NbS2, sheet, on the lattice of NbSe2 by DFT (r2SCAN) => work function 6.29 eV
NbW2S6, isolated sheet, -2% biaxial strain in its plane by r2SCAN+rVV10 => work function 5.93 eV
TiSSe, isolated sheet, +1.2% uniaxial strain in its plane, at right angles to a shortest lattice vector by DFT (r2SCAN) => work function 5.59 eV
TiMoTe4, isolated sheet by DFT (r2SCAN) => work function 4.90 eV
AlVSe4, isolated sheet, +1.5% biaxial strain in its plane by DFT (r2SCAN) => work function 5.67 eV
Mo2Se2TeS, sheet by DFT (PBE) => work function 4.94 eV
HfTaSe2Te2, isolated sheet by rVV10 (remark: doubtful) => work function 4.46 eV
NbWS4, isolated sheet by rSCAN => work function 6.11 eV